DFT results

According to r2SCAN+rVV10, Sn_4 on single-layer MoTe₂ (not reacted with the substrate) (remark: this method missed its lab check) has an energy of the heaped or upright form relative to the flat-lying form of 0.72 eV.
According to harmonic transition-state theory on rev-vdW-DF2, the reaction SiH* → H* + Si* on Si/Ti-terminated Ti5Si3(0001) (remark: this method missed its lab check on barriers; the program warned about an electronic state; the barrier may be too low, as DFT didn't follow the whole path) has a decadic logarithm of the forward rate coefficient in s⁻¹ at 200 °C of 10.6, a decadic logarithm of the forward rate coefficient in s⁻¹ at 300 °C of 11.0, a decadic logarithm of the forward rate coefficient in s⁻¹ at 400 °C of 11.3 and a log10(k_rev/s⁻¹) at 300 °C, per site at unit coverages of 3.5.
At the harmonic transition-state theory on optB88-vdW//rev-vdW-DF2 level, NH₃* + I* → NH₂* + HI* on the Si-terminated HfSi(210) surface (b < c < a) (remark: the same calculation in rev-vdW-DF2 missed its lab check on barriers; a lower minimum lies just before the saddle) shows a log10(k_f/s⁻¹) at 200 °C, per site at unit coverages of -3.7, a log10(k_f/s⁻¹) at 300 °C, per site at unit coverages of -0.8 and a log10(k_f/s⁻¹) at 400 °C, per site at unit coverages of 1.3.
According to RPBE, an unsaturated Ge bond with Ge_2Si back-bonds near the SiO₂/Si₀.₂₅Ge₀.₇₅(001) interface, Si₀.₂₅Ge₀.₇₅ being strain-free (0.5 Å into the Si0.25Ge0.75 from interface 2, total charge 0, reaction: Ge• + H2O → Ge-OH + H) (remark: one path at one site in one model; the released atom ends up bonded, not free; an end point may not be fully relaxed; more than one step, with one saddle converged; not checked against measurements) has a ΔE_TS vs. DB⁰ + H₂O(g) of 2.04 eV.
According to r2SCAN on HSE06 geometries, the fluorine–fluorine complex (F_{O}–F_{O}) in sapphire (aluminum(III) oxide) (charge -1, spin 1/2, about C1 symmetry, nucleus: O with 3 Al at 1.82 to 1.89 Å, 2.45 Å from the atom with the most spin) (remark: this charge is never the stable one; in a test radical the isotropic part was over 25% off the all-electron value) has a ¹⁷O isotropic hyperfine coupling constant of -81.4 MHz and an anisotropic ¹⁷O hyperfine coupling constant b (A∥ = a + 2b) of -6.29 MHz.
At the r2SCAN+rVV10//rev-vdW-DF2 level, the reaction Si2Cl6* → SiCl2SiCl3* + Cl* on Si-terminated tetragonal MoSi2(112) precovered with 4.8 I per nm² (1.24 nm² cell) (remark: the same calculation in rev-vdW-DF2 missed its lab check on clean surfaces' barriers; the barrier may be too high, as the path starts above the reactants' lowest state; the surface itself rearranges; the layer rearranges into a higher form than its reference, and a lower one may exist; the clean surface's value is doubtful; it binds differently on the clean surface) shows a ΔΔE_TS (covered − clean, each vs. gas phase) of 1.65 eV.
According to HSE06 on r2SCAN geometries, an O atom (bonded to 4 In; 2.70 Å from the defect) at interstitial H (charge -1; as H on metal; nearest metals Zn at 1.8 Å, In at 2.0 Å, Zn at 2.8 Å, Zn at 3.0 Å and In at 3.0 Å) in amorphous In-Zn oxide (In:Zn = 1:2) (remark: such values missed their lab check; a learned potential made the glass; usually not the lowest form at this charge; the sign means little, as η is near 1) has a ¹⁷O C_Q of -1.95 MHz.
At the rev-vdW-DF2 level, the reaction ScCl3* → ScCl2* + Cl* on Al/Sc-terminated Al3Sc(111) precovered with 3.4 CH3CH(CH2)CH3 per nm² (1.16 nm² cell) (remark: this method missed its lab check on clean surfaces' barriers; the saddle has no imaginary mode on a rigid slab; the layer rearranges into a higher form than its reference, and a lower one may exist) shows an energy of the activated complex relative to the reactant in the gas phase of -0.80 eV and a ΔΔE_TS (covered − clean, each vs. gas phase) of 1.48 eV.